Simulation summary

crystal	symmetry	case	functional	remark	result
FeCl3	-	sheet	r2SCAN	not the ground state	mean distance to the closest neighbouring atom 2.385 Å; thickness excluding van der Waals radii 2.736 Å; unit-cell parameter a 6.098 Å; avg. NN distance at the Fe site (6 neighbors) 2.385 Å
OS$_3$W$_6$	Amm2	-	r²SCAN+rVV10	-	D$_{calc}$ 12.50 g/cc; mean distance to the closest neighbouring atom 2.426 Å; unit-cell parameter a 4.007 Å; lattice parameter b 4.005 Å; lattice parameter c 20.12 Å; avg. NN distance at the O site (8 neighbors) 2.523 Å
BaScP2O8	P-3m1	-	vdW-DF-cx	-	density of electronic states g(E) within roughly 0.4 eV on either side of the Fermi level 0.652 states/eV per atom
SnSi4C5	Cm	-	PBEsol	-	m$_e$* 0.29 m_e
CaPb$_2$Hf$_3$O$_9$ (calcium lead hafnium oxide)	Cmmm	-	PBEsol	-	m$_e$* 0.56 m_e
Mn4Cu3Al	Immm	at 12 GPa	mBEEF	-	density of electronic states g(E) within roughly 0.2 eV on either side of the Fermi level 0.656 states/eV per atom
BaHITe	P6$_3$mc	-	r2SCAN	-	hole eff. mass (directional harmonic avg.) 1.190 m_e; G$_{VRH}$ 3.76 GPa; VRH-averaged elastic modulus E 10.29 GPa; elastic stiffness coefficient c$_{11}$ 20.37 GPa; elastic stiffness coefficient c$_{12}$ 17.72 GPa
Na$_2$LiNiH$_6$ (sodium lithium nickel hydride)	Fm$\bar{3}$m	-	PET-OMat-S (machine-learned potential)	-	longitudinal wave velocity of the polycrystalline aggregate 6.161 km s⁻¹; shear sound speed (polycrystalline) 3.780 km s⁻¹; θ$_D$ from elastic constants 599.0 K
AgCu$_2$ intermetallic	Cmcm	+4.5% shear strain between [100] and [010]	v2-sregTM	-	calculated band gap 0.00 eV
C$_5$Si$_2$TiV$_2$	P3m1	on the lattice of W2TiSi2C5	MS1	-	density of electronic states g(E) within roughly 0.2 eV on either side of the Fermi level 0.240 states/eV per atom; DOS spin polarization near E$_F$ 35.70 %; largest single-site spin moment (m$_{max}$) 0.710 μB
GaAl2P3	P3m1	+1.6% uniaxial strain along [0001], other dimensions held	r2SCAN	-	mean distance to the closest neighbouring atom 2.375 Å; minimum distance from P to its nearest neighbors 2.373 Å; longest P–X distance (X = first-shell neighbor) 2.396 Å
NbRuFeIn intermetallic	F$\bar{4}$3m	-	AM05	without LO-TO splitting	maximum zone-center phonon frequency (no LO-TO splitting) 234 cm⁻¹
Ge$_2$NiPdSi$_2$Zr$_4$	Cm	-	PBEsol	-	enthalpy of formation -0.96 eV/atom
In$_2$ZrCl$_6$ (indium zirconium chloride)	P$\bar{3}$1m	at 1.5 GPa	HSE06	-	calculated minimum vertical band gap 2.614 eV
Mg2CrTaN4	P2/m	-1.5% uniaxial strain along [100]	PBEsol+DMFT	-	maximum long-time d-shell magnetic moment in the paramagnetic phase 2.818 μB; highest instantaneous on-site magnetic moment of the d electrons 3.050 μB
In$_3$TiSn$_2$N$_2$ (indium titanium tin nitride)	P3m1	-	PBEsol	-	density of electronic states g(E) within roughly 0.2 eV on either side of the Fermi level 0.432 states/eV per atom